* orthorhombic Y2Pd (Pnma): DFT-r2SCAN main component Vzz of the EFG tensor at Pd 7.70 ×10²¹ V/m², EFG asymmetry parameter η at the Pd site 0.53, magnitude of CQ(Pd) 123 MHz, highest pure quadrupole resonance frequency of palladium 35.1 MHz
* Fe5NiPt6 (Cmmm): DFT-r2SCAN main component Vzz of the EFG tensor at Ni 1.09 ×10²¹ V/m², EFG asymmetry parameter η at the Ni site 0.75, magnitude of CQ(Ni) 4.26 MHz, highest pure quadrupole resonance frequency of nickel 2.32 MHz